Computed values

When HfCuSi₂(1 1 3) in P4/nmm is calculated with r2SCAN, the work function is 4.14 eV. We ran r2SCAN on the (10-10) surface of GaTi3N2 in P63/mmc and found that its work function is 3.56 eV. When the (211) surface of Sc2MgGa2 in P4/mbm is calculated with r2SCAN, the work function is 3.86 eV. When Heusler Fe₂MnSi(3 3 1) is calculated with r2SCAN, the work function is 4.24 eV. When Y₂Zn₅Si(1 0 0) in Cmcm is calculated with r2SCAN, the work function is 4.22 eV. We ran r2SCAN on the (11-22) surface of Mn5Ge3 in P63/mcm and found that its work function is 4.27 eV. We ran r2SCAN on Zr₁₀Ga₃Sb₃(10-10) in P-62m and found that its work function is 4.21 eV. When L21 Cu₂TiAl(3 3 1) is calculated with r2SCAN, the work function is 4.09 eV. When PrRh₂Si₂(0 0 1) in I4/mmm is calculated with r2SCAN, the work function is 2.45 eV. We ran r2SCAN on the (112) surface of SrCd2Ga2 in I4/mmm and found that its work function is 3.88 eV. We ran r2SCAN on MnFeGa(10-12) in P6₃/mmc and found that its work function is 4.29 eV. We ran r2SCAN on PaAu₃(1 1 1) in Fm-3m and found that its work function is 4.46 eV. We ran PBEsol on Ti₃V₂Ge₃(10-12) in P6₃/mcm and found that its work function is 4.32 eV. When Co₂FeGa(1 1 0) in Fm-3m is calculated with r2SCAN, the work function is 4.69 eV. We ran r2SCAN on beta-Mo₂N(1 0 1) and found that its work function is 3.87 eV. As measured, Mo2N (phase not stated) has a work function of 5.33 eV. When Cu₂Al₃(01-12) in P-3m1 is calculated with r2SCAN, the work function is 4.59 eV.